Calculated properties

According to r2SCAN+rVV10, the H2S adsorption complex on Si0.5Ge0.5(100)-(2x1) at an chlorine coverage of one atom per dimer atom (0.82 intact molecules per nm²) (remark: not checked against measurements; one random arrangement of the alloy) has an adsorption energy (negative if bound) of -0.17 eV.
According to HSE06-D3//r2SCAN+rVV10, H2S adsorbed on AlN(0001) with 3/4 ML F (three F per four top Al atoms) (1.00 intact molecules per nm²) (remark: not checked against measurements; the slab has an unscreened polarization field; a bond of the surface opens) has an adsorption energy (negative if bound) of -1.92 eV.